Simulation summary

## gaseous MoCl4, 10 Pa in 100 Pa N2
ωB97M(2)//PBE0-D3(BJ) results
remark: not checked against measurements; a ground state's spin is unsure
log10 of the equilibrium monomer fraction at 100 °C, per formula unit: 0.0
log10 of the equilibrium monomer fraction at 200 °C, per formula unit: 0.0
log10 of the equilibrium monomer fraction at 300 °C, per formula unit: 0.0
log10 of the equilibrium monomer fraction at 400 °C, per formula unit: 0.0